Calculated properties

Crystal & System & Method & Interatomic distance d_P–C from the defect P, averaged over 3 adjacent C atoms [angstrom] & Interatomic distance d_N–Si from the defect N, averaged over 3 adjacent Si atoms [angstrom] \\
\hline
4H-SiC & substitutional nitrogen on the carbon site neighboring substitutional phosphorus on the silicon site, 4H structure, net charge 0, Cs-symmetric geometry & RPBE at r²SCAN's lattice & 1.806 & 1.790 \\